First-principles data

Compound  Space group  System  Method  Remark  Result
cobalt aluminum silicide CoAl2Si2  C2/m  (010) surface, 7.3 Å thin film  r2SCAN  -  surface formation energy 1.40 J/m²
intermetallic CrIrPt2  P4/mmm  -  r2SCAN  -  density of states N(E) averaged over approximately E_F ± 0.4 eV 0.957 states/eV per atom; spin polarisation near the Fermi level 49.34 %; largest single-site spin moment (m_max) 2.921 μ_B
lanthanum platinum aluminum oxide LaPtAlO6  P312  neutral V_O defect, 27-atom simulation cell  BEEF-vdW  -  density of states N(E) averaged over approximately E_F ± 0.4 eV 0.603 states/eV per atom
cobaltkieserite (H2CoSO5)  -  N_O defect (next to 1 H and 1 S), dopant: N, 10%  PBEsol  -  total magnetic moment per cell 7 μ_B; largest single-site spin moment (m_max) 2.646 μ_B
NiPd5GeSi2  Amm2  (010) surface, 22.5 Å thin film  r²SCAN+rVV10  -  surface formation energy 1.84 J/m²
ordered In0.5Al0.5BP2  Pmm2  -  HSE06  -  calculated maximum gap around the Fermi energy 1.098 eV; calculated gap between the highest occupied and lowest unoccupied levels 1.098 eV
magnesium ruthenium hydride Mg2RuH6  Fm-3m  (111) surface, 7.6 Å thin film  BLYP  -  calculated min. direct gap 3.126 eV
NiC2N2Se2  C2/m  -  mBJ  -  calculated energy band gap 2.05 eV
MoSi2-type Au2Al  I4/mmm  (101) surface, 6.2 Å film  MS0  doubtful: it includes the strain energy of another functional's geometry  surface formation energy 1.37 J/m²
lanthanum cobalt nitride LaCoN3  C2/m  Fe_Co defect, dopant: Fe, 25%  r2SCAN  doubtful: the cells may be in different spin or electronic states, so their differences needn't come from the stated change  calculated maximum gap around the Fermi energy 0.776 eV; calculated gap between the highest occupied and lowest unoccupied levels 0.776 eV
hafnium titanium tin sulfide HfTiSnS6  Cm  -  r2SCAN  -  electron band mass 0.70 mₑ
intermetallic MnCo5Ga2  I4/mmm  (100) surface, 4.0 Å thin film  HISS  -  calculated energy band gap 0.00 eV